clean Ti(0001), surface Ti atom (bonded to 9 Ti, and to Cl and Si of the adsorbate; 0.1 Å above the adsorbate-free surface's top heavy atom) beside reacted SiMe3Cl (split into C3H7Si (on Ti), 2 × H (on Ti) and Cl (on Ti)), coverage 0.84 × 10¹⁴ cm⁻² / r²SCAN ΔSCF on r²SCAN+rVV10 geometries (remark: its lab check passed, but had no case like this; other products may be lower) / Ti 2p3/2 binding energy (referenced to the Fermi level, calibrated to one measured line): 453.79 eV / XPS chemical shift of Ti 2p3/2 from the substrate component: 0.07 eV / Ti 2p3/2 initial-state shift vs. the substrate line: 0.25 eV / final-state component of the Ti 2p3/2 CLS (referenced to the substrate line): -0.18 eV
pristine TiN (100) facet, surface Ti atom (bonded to 5 N, and to Cl of the adsorbate; level with the adsorbate-free surface's top heavy atom; one of 4 alike) beside intact adsorbed GeCl4, coverage 0.86 × 10¹⁴ cm⁻² / RPBE ΔSCF on r²SCAN+rVV10 geometries (remark: its lab check passed, but had no case like this; partly dissociated, with a bond stretched by over 18%; its calibration, in a metal, may not carry over) / Ti 2p3/2 binding energy (referenced to the Fermi level, calibrated to one measured line): 454.99 eV
clean anatase TiO₂(101), surface Ti atom (bonded to 5 O, and to F of the adsorbate; 0.4 Å below the adsorbate-free surface's top heavy atom; one of 2 alike) beside reacted XeF2 (split into Xe (with no bond to the surface) and 2 × F (on Ti)), coverage 0.86 × 10¹⁴ cm⁻² / HSE06 ΔSCF on r²SCAN+rVV10 geometries (remark: its lab check passed, but had no case like this; its calibration, in a metal, may not carry over; other products may be lower; less sure, as electrons probably drifted into a level that the hole pulls down; less sure for a transition metal in a compound) / Ti 2p3/2 core-level binding energy (CLBE, from the surface's pre-adsorption vacuum level, aligned to one measured peak): 463.76 eV
bare (001) surface of C54-TiSi₂, surface Ti atom (bonded to 7 Si, and to N of the adsorbate; 0.1 Å above the adsorbate-free surface's top heavy atom) beside reacted Ti(NEtMe)4 (split into C9H24N3Ti (on Si and Ti) and C3H8N (on Ti)), coverage 0.64 × 10¹⁴ cm⁻² / RPBE ΔSCF on r²SCAN+rVV10 geometries (remark: its lab check passed, but had no case like this; the thin slab distorts; the surface is metastable, as it has a lower form; its calibration, in a metal, may not carry over; other products may be lower) / Ti 2p3/2 binding energy (referenced to the Fermi level, calibrated to one measured line): 453.93 eV